Simulation summary

V_O–2H complex near the interface of m-HfO2(001) on a-SiO2, distance from interface 1 into the amorphous SiO2: 6.2 Å; HISS (remark: one site in one model; a metastable level in HSE06; the passivant doesn't stay bonded at the defect; includes a wider rearrangement of the stack; an unsure charge correction; its depth differs with its charge; the same calculation in HSE06 missed its lab check); trap level Et(+4/+2) above EV of monoclinic HfO2: 4.64 eV